Computed values

When manganese osmium silicide (Mn2OsSi) (Pmmm, No. 47) (under biaxial strain of -1.2% in the (100) plane) is calculated with OFR2 (remark: doubtful), the DOS within ~0.2 eV of EF is 0.486 states/eV per atom, the ⟨vF⟩ is 2.674 10⁵ m/s, the spin polarization near the Fermi level is 91.19 %, the maximum local spin moment is 2.805 Bohr magnetons, the ΔE vs. the undeformed cell is 4.597 meV per atom and the half-trace of the in-plane stress tensor (compression negative) is -4.785 GPa.
We ran r2SCAN on the Y-Zn-Co compound Y2ZnCo3 (R-3m, No. 166) (remark: doubtful: it relaxed to a cell whose proportions differ from the given one's by over 8%) and found that its DOS within ~0.2 eV of EF is 0.617 states/eV per atom, its spin polarization near the Fermi level is 2.85 %, its G_Hill is 40.41 GPa, its E_VRH is 106.1 GPa, its elastic constant C11 is 186.3 GPa and its elastic constant C12 is 79.76 GPa.
We ran SG4 on lanthanum bismuth selenide (La3Bi2Se) (Immm, No. 71) and found that its DOS within ~0.2 eV of EF is 0.372 states/eV per atom.
When CaLaRu2Sn2 (P4mm) is calculated with LDA, the DOS within ~0.2 eV of EF is 0.661 states/eV per atom.
We ran HSE06 on the Li-Mo-Os-Al compound LiMoOsAl (F-43m, No. 216) ((001) in-plane biaxial strain of +2.4%, no out-of-plane cell relaxation) and found that its DOS within ~0.2 eV of EF is 0.050 states/eV per atom, its ΔE vs. the undeformed cell is 21.50 meV per atom and its half-trace of the in-plane stress tensor (compression negative) is 10.05 GPa.
We ran MS0 on tin ruthenium germanide (SnRuGe) (F-43m, No. 216) and found that its DOS within ~0.2 eV of EF is 0.763 states/eV per atom and its ⟨vF⟩ is 5.000 10⁵ m/s.
We ran LDA on zinc silicide (Zn3Si) (P6_3/mmc, No. 194) (keeping the Cu3Si lattice) and found that its DOS within ~0.2 eV of EF is 0.303 states/eV per atom.
We ran HSE06 on mercury molybdenum nitride (HgMoN2) (P6_3mc, No. 186) and found that its DOS within ~0.2 eV of EF is 0.141 states/eV per atom.
When the Nb-Co-Ag compound NbCoAg (P6_3/mmc, No. 194) is calculated with r2SCAN, the DOS within ~0.2 eV of EF is 0.922 states/eV per atom, the spin polarization near the Fermi level is -36.24 % and the maximum local spin moment is 1.741 Bohr magnetons.
We ran r2SCAN on La4GaPS2 (P2/m, No. 10) and found that its DOS within ~0.2 eV of EF is 0.342 states/eV per atom.
When lanthanum zinc nitride (La3ZnN) (P4/mmm, No. 123) is calculated with HSE06, the DOS within ~0.2 eV of EF is 0.766 states/eV per atom.
When the W-Al compound W2Al (P6_3/mmc, No. 194) is calculated with HSE06, the DOS within ~0.2 eV of EF is 0.596 states/eV per atom.
We ran WC on the La-Ni-Cu compound LaNiCu2 (R-3m, No. 166) and found that its DOS within ~0.2 eV of EF is 0.823 states/eV per atom and its ⟨vF⟩ is 2.998 10⁵ m/s.
We ran WC on Pt2CoIn (P4/mmm) (on the lattice of Pt2AuIn) and found that its DOS within ~0.2 eV of EF is 1.249 states/eV per atom, its ⟨vF⟩ is 1.999 10⁵ m/s, its spin polarization near the Fermi level is -79.96 % and its maximum local spin moment is 1.820 Bohr magnetons.
We ran r2SCAN+SOC on Ta2Pd (I4/mmm) and found that its DOS within ~0.2 eV of EF is 0.895 states/eV per atom and its ⟨vF⟩ is 3.933 10⁵ m/s.
We ran HSE06 on the Ta-Pt-Al compound TaPt2Al (P4/mmm, No. 123) and found that its DOS within ~0.2 eV of EF is 0.484 states/eV per atom, its ⟨vF⟩ is 5.964 10⁵ m/s, its elastic constant C11 is 195.9 GPa, its elastic constant C12 is 264.9 GPa, its elastic constant C13 is 232.8 GPa and its elastic constant C33 is 267.7 GPa.